Sc3In3SnSe8 (R-3m) | BEEF-vdW | ΔH_f -1.03 eV/atom